Simulation summary

AlGaP2 [P-4m2]
functional: PBEsol+D3
remark: without LO-TO splitting
highest phonon wavenumber at q = 0 (without LO–TO splitting): 442 cm⁻¹

PbTi2SiO8 [P3m1, trigonal], pressurized to 1 GPa
functional: PBEsol0
calculated E_g (direct): 4.097 eV

ordered In0.5Al0.5P0.5As0.5 [R3m, rhombohedral], (0001) plane strained biaxially by -0.5%
functional: DFT (PBEsol)
hole effective mass (harmonic mean over directions): 0.158 mₑ
E_strain: 0.556 meV per atom
direction-averaged in-plane stress σ_ip (positive for tension): -0.724 GPa

L10 PtPd [P4/mmm, tetragonal], (001)-plane biaxial strain: +1.5%, cell clamped out of plane
functional: EAM (force field)
remark: without LO-TO splitting
highest phonon wavenumber at q = 0 (without LO–TO splitting): 181 cm⁻¹